Calculated properties

Task: estimate the PBE result for SrCaF4 (P4/mmm).
Answer: static relative permittivity 8

Q: What does PBEsol give for Cd2MgSe3 (I-4m2) (remark: doubtful)?
A: The static relative permittivity is 10.

Q: What does r²SCAN give for lithium tetrafluoroborate (Cmcm, orthorhombic)?
A: The static relative permittivity is 5.

Q: What does PBEsol give for ScInO<sub>3</sub> (R3c, rhombohedral)?
A: The static relative permittivity is 17.

Q: What does PBE+D3(BJ) give for BiI3-type arsenic triiodide (on the lattice of SbI3)?
A: The static relative permittivity is 18.
As measured, unstrained AsI3 (R-3) has a static permittivity of 5.38 (291 K, at 375 MHz).

Q: What does LDA give for Ba2PCl (R-3m) (+1.5% uniaxial strain along [1-100]) (remark: doubtful)?
A: The static relative permittivity is 18.

Task: estimate the PBE result for ordered Hf<sub>0.5</sub>Zr<sub>0.5</sub>O<sub>2</sub> (Cmmm, orthorhombic) (+3% uniaxial strain along [001]).
Answer: static relative permittivity 41
Experimentally, Hf0.5Zr0.5O2 (alloy, Pca21) has a static permittivity of 36 (10 nm film, 1 kHz, zero bias, oxygen-rich (10 s ozone dose), ferroelectric, small-signal capacitance).

Task: estimate the PBEsol result for magnesium titanate (P4mm, tetragonal).
Answer: static relative permittivity 15
Experimentally, MgTiO3 (R-3) has a static permittivity of 17.